When C$_{10}$H$_{22}$Cl$_6$Ga$_2$Se$_2$ in #2 is calculated with r2SCAN+rVV10, the hole mass (at 6° from b) is 1.7 m_e, the hole mass (at 7° from the normal to the bc plane) is 6.0 m_e and the hole mass (at 2° from the normal to the ab plane) is 29 m_e. When TlLi$_2$F$_5$ in #63 is calculated with r²SCAN, the hole mass (along c) is 1.0 m_e. We ran r²SCAN on PdCuSbS$_3$ in #19 and found that its hole mass (along a) is 0.69 m_e, its hole mass (along c) is 1.1 m_e and its hole mass (along b) is 2.2 m_e. We ran r2SCAN+rVV10 on (C6H4O2)(C6I2F4) in P-1 and found that its hole mass (at 12° from a) is 2.0 m_e, its hole mass (at 15° from the normal to the ac plane) is 2.9 m_e and its hole mass (at 2° from the normal to the ab plane) is 14 m_e.